{"compound": "SrTiO3", "space_group": "Pm-3m", "system": "cubic perovskite structure, in tension along [110], other stresses relaxed", "method": "r²SCAN", "remark": "in r2SCAN the structure is unstable, or nearly so, even before it's strained; run without spin, though a magnetic state lies lower at the highest stress", "ε_trans along [001] at ε_axial = +1% [%]": -0.2, "ε_trans along [001] at ε_axial = +2.5% [%]": -0.6, "ε_trans along [001] at ε_axial = +5% [%]": -1.1, "ε_trans along [001] at ε_axial = +7.5% [%]": -1.6, "ε_trans along [001] at ε_axial = +10% [%]": -2.1, "ε_trans along [001] at ε_axial = +12.5% [%]": -2.5}
{"compound": "an isolated pair of neutral Be and Ne atoms", "system": "lowest electronic state found, relative to the separate atoms", "method": "scalar-relativistic CCSD(T)", "remark": "not checked against measurements", "interatomic potential energy U(r) at r = 1.2 Å [eV]": 3.945, "interatomic potential energy U(r) at r = 1.3 Å [eV]": 2.817, "interatomic potential energy U(r) at r = 1.4 Å [eV]": 2.143, "interatomic potential energy U(r) at r = 1.5 Å [eV]": 1.713, "interatomic potential energy U(r) at r = 1.6 Å [eV]": 1.411, "interatomic potential energy U(r) at r = 1.8 Å [eV]": 0.981}
{"compound": "the reaction CH* + O* → OH* + C* on Ni(111)", "method": "RPBE//rev-vdW-DF2", "remark": "not checked against measurements", "reaction energy E_rxn, non-interacting separate adsorbates [eV]": 0.76}
{"compound": "Nb2N", "space_group": "P-31m", "system": "dissolved Co, rich limits set by the pure elements or spontaneous vacancies, ignoring other compounds", "method": "optB86b-vdW on r2SCAN geometries", "remark": "the same calculation in r2SCAN missed its lab check; this route is in doubt", "Q (V_Nb mechanism, equilibrium, Nb-rich, from the most stable site) [eV]": 5.35, "activation energy for Nb-vacancy-mediated diffusion at equilibrium under N-rich conditions, referenced to the most stable site [eV]": 3.77}
{"compound": "surface reaction H2O* + I* ⟶ HI* + OH* on the Mo(110) slab", "method": "rev-vdW-DF2", "O-H separation at the saddle point for the dissociating bond [angstrom]": 1.95, "H···I distance in the TS geometry (bond making) [angstrom]": 1.72, "modulus of the imaginary harmonic frequency of the transition structure on a rigid slab [cm-1]": 293, "q_Bader(ads) at the TS [e]": -0.63, "ZPVE correction to the forward barrier height [eV]": -0.14}
{"compound": "amorphous Al2O3 with a surface OH density of 7.2 nm⁻²", "system": "N atom (bonded to 2 C and Si; one of 2 alike) of intact adsorbed SiH(NMe2)3, at a coverage of 0.90/nm²", "method": "HSE06 ΔSCF on r2SCAN+rVV10 geometries", "remark": "its lab check passed, but had no case like this; one small patch, and a learned potential made the glass; the surface is metastable, as it has a lower form", "N 1s BE (vs. E_vac of the adsorbate-free surface, one-point calibration to experiment) [eV]": 404.47}
{"compound": "amorphous SiO2 with a surface OH density of 4.1 nm⁻²", "system": "C atom (bonded to 2 N, and to Si of the surface) of intact adsorbed 1,3-dimethylimidazol-2-ylidene, at a coverage of 0.69/nm²", "method": "HSE06 ΔSCF on r2SCAN+rVV10 geometries", "remark": "not checked against measurements; one small patch, and a learned potential made the glass; the surface is metastable, as it has a lower form; at best metastable, as a reacted form is lower", "core-level C 1s binding-energy shift (relative to C bonded to 2 N in gaseous IMe) [eV]": 2.10}
{"compound": "bare Ru(0001) versus amorphous TiO2 with 4.1 OH per nm²", "system": "initial uptake of bis(ethylcyclopentadienyl)ruthenium with no inhibitor, precursor at 10 Pa", "method": "transition-state theory on rev-vdW-DF2//r2SCAN+rVV10 (no better than guessing on published processes)", "remark": "this method missed its lab check on sticking probabilities; first steps on ideal surfaces, not a film's selectivity; one patch of a glass that a learned potential made; this approach missed its lab check on selectivity; uptake on Ru(0001) may be too high", "log10 of the uptake rate ratio of Ru(0001) to TiO2 at 150 °C": 14.1, "log10 of the uptake rate ratio of Ru(0001) to TiO2 at 250 °C": 11.6, "log10 of the uptake rate ratio of Ru(0001) to TiO2 at 350 °C": 10.2}
{"compound": "a-InGaZnO4 obtained at a quenching rate of 270 K ps⁻¹", "system": "Ga atom (with a share of the trapped electrons; neighbours O at 1.86, 1.86 and 1.88 Å; nearest metal Zn at 2.45 Å; 1.96 Å from the defect) at an O vacancy (charge 0; the missing O was bonded to 1 In, 1 Ga and 1 Zn; nearest metals Zn at 1.3 Å, Ga at 2.0 Å, In at 2.4 Å, Ga at 3.2 Å and Ga at 3.5 Å)", "method": "r2SCAN ΔSCF", "remark": "not checked against measurements; a learned potential made the glass", "ΔBE(Ga 2p) relative to the Ga mean in the defect-free film [eV]": -0.37}
{"compound": "cubic zinc-blende Al0.67Sc0.33N with Ti substituted on 6.25% of the cation sites and 2.08% of the cation sites left vacant for charge compensation", "system": "stress-free, Al28Sc16Ti3N48 SQS supercell, one configuration", "method": "r2SCAN+rVV10", "remark": "not checked against measurements", "total energy difference with respect to the wurtzite phase [meV per formula unit]": 124.8}
{"compound": "P21/c monoclinic phase of HfO2 with Ca dopants at 3.12% of cation sites and charge-neutralizing O vacancies at 1.56% of sites", "system": "in-plane lattice fixed to the polar phase's (111) plane at -1% biaxial strain, most stable orientation of this phase, one Hf31CaO63 special quasirandom structure", "method": "r2SCAN+rVV10", "remark": "the monoclinic phase is strongly distorted", "average Born effective charge of Ca [e]": 2.56, "average Born effective charge of Hf [e]": 5.15, "average Born effective charge of O [e]": -2.57}
{"compound": "the gas-phase dissociative ionization e⁻ + W(O)Me → WO + CH3⁺ + 2 e⁻", "method": "PBE0-D3(BJ)//ωB97X-D3(BJ)", "remark": "not checked against measurements; a ground state's spin is unsure", "thermodynamic threshold (T = 0 K) [eV]": 12.91}
{"compound": "the gas-phase dissociative ionization e⁻ + BCl(NH3) → B(NH3)⁺ + Cl + 2 e⁻", "method": "r2SCAN-D4//ωB97X-D3(BJ)", "remark": "not checked against measurements", "thermodynamic threshold (T = 0 K) [eV]": 11.05}
{"compound": "clean (110) facet of W", "system": "reaction [C6H4N3]H* + Hf(NMe2)4 → [C6H4N3]Hf(NMe2)3* + HNMe2 (Hf(NMe2)4 = tetrakis(dimethylamido)hafnium) at a full inhibitor layer of benzotriazole (bound by benzotriazole → C6H5N3*; 2.0 per nm²), 1.48 nm² supercell", "method": "r2SCAN+rVV10", "remark": "not checked against measurements", "ETS − E(separated reactants) [eV]": -0.82, "Ea from the adsorbed state [eV]": 0.30, "ΔE_rxn (separated reactants → adsorbed products) [eV]": -1.73, "energy of the separated products relative to the separated reactants [eV]": -1.06}
{"compound": "gaseous Ti(OH)", "system": "name: hydroxotitanium", "method": "ωB97M-V//ωB97X-D3(BJ)", "remark": "a ground state's spin is unsure", "Ti 4s contribution to the orbital from which the electron is removed in vertical ionisation [%]": 79, "Ti 3d contribution to the orbital from which the electron is removed in vertical ionisation [%]": 12, "ionized-orbital character not attributable to occupied free-atom shells (vertical ionization) [%]": 7, "r_rms of the orbital vacated on vertical ionisation [angstrom]": 1.9}
{"compound": "phosphorus-doped oxide (PSG) with 1 P per 8 Si (Si32P4O74 cell)", "system": "reaction P-O + HF → P-F + H-O of one molecule with one P-O bond, for one 1.58 Å P–O bond chosen for its low-energy transition state, attacked P coordinated by 4 O, leaving O by 2 P, P–O–P angle 132°", "method": "rev-vdW-DF2 on r2SCAN+rVV10 geometries", "remark": "barely checked against measurements; the glass is a bond-switching model; other bonds change too; probably about 0.2 eV too low, to judge by coupled cluster on molecules; the highest of 3 saddles; the H passes by way of another atom; a higher saddle may lie on the way", "reaction barrier measured from the free molecule and the empty glass [eV]": 0.52}